Calculated properties

Al3Lu [Pm-3m], site-exchange disorder, long-range order parameter S = 0.00, with 1 fully ordered and 0 fully disordered; DFT (PBEsol) (remark: the lattice partly rebuilt itself on relaxing; a cell changed shape, which a film might not allow); typical distance from Lu to the nearest Lu 3.38 Å; typical distance from Lu to the nearest Al 2.90 Å; typical distance from Al to the nearest Al 2.64 Å
Al2Lu [Fd-3m], antisite disorder, long-range order parameter 0.01, where 1 is ordered and 0 random; DFT (PBEsol) (remark: the lattice partly rebuilt itself on relaxing; a cell changed shape, which a film might not allow); typical distance from Lu to the nearest Lu 3.29 Å; typical distance from Lu to the nearest Al 2.91 Å; typical distance from Al to the nearest Al 2.65 Å